Computed values

1. Al4 Np1 in Imma, In$_\text{Al}$ (11-fold site), doped with 6.25% indium: PBEsol+SOC (remark: not the ground state) density of states within about 0.4 eV of the Fermi energy 1.260 states/eV per atom, cell spin magnetic moment 14.15 Bohr magnetons, max. atomic spin moment m$_s$ 3.200 Bohr magnetons, maximum absolute site-resolved orbital moment m$_{orb}$ 3.116 Bohr magnetons
2. D019 Mn$_3$Ga in P6$_3$/mmc, Co$_\text{Ga}$, substituted fraction x = 1/6: HSE03 (remark: not the ground state) density of states within about 0.4 eV of the Fermi energy 0.432 states/eV per atom, electron spin polarization in an energy window around E$_F$ -36.51 %, cell spin magnetic moment 73.71 Bohr magnetons, max. atomic spin moment m$_s$ 4.108 Bohr magnetons
3. As3 Rh6 Sb1 Sr1 in P$\bar{6}$m2, As$_\text{Rh}^{×}$ (4-fold site), 33-atom host supercell: HSE06 density of states within about 0.4 eV of the Fermi energy 0.374 states/eV per atom
4. As1 La8 Si5 in I$\bar{4}$, V$_\text{La}^{×}$ (site 1 of 2), 28-atom host supercell: r2SCAN (remark: doubtful: the average over energy may be far from the value at the Fermi level itself, and can even change the other way) density of states within about 0.4 eV of the Fermi energy 0.533 states/eV per atom
5. As3 Ca2 Cu4 Ge1 in P$\bar{4}$m2, V$_\text{As}^{×}$ (5-fold site), 30-atom host supercell: r²SCAN+D3(BJ) density of states within about 0.4 eV of the Fermi energy 0.288 states/eV per atom
6. Ca2 In3 Pt2 Sn1 in Cm, Zr$_\text{Ca}$ (next to 8 In, 3 Pt and 2 Sn), substituted fraction x = 1/8: vdW-DF3-opt2 density of states within about 0.4 eV of the Fermi energy 0.387 states/eV per atom
7. Al2 N6 Nb1 W3 in R3, C$_\text{N}$ (site 3 of 4), doped with 5.56% carbon: LDA (remark: doubtful: the cells may differ in a second way, such as a distortion that only some of them made, so their differences needn't come from the stated change) density of states within about 0.4 eV of the Fermi energy 0.313 states/eV per atom
8. Os1 Si1 in Pm$\bar{3}$m, Ru$_\text{Os}$, substituted fraction x = 1/16: rMS-RPBEl density of states within about 0.4 eV of the Fermi energy 0.140 states/eV per atom